Computed values

Within SevenNet-0 (machine-learned potential), Bi2CaF8 (I4/mmm, No. 139) is found to have an energy of formation of -2.79 eV per atom.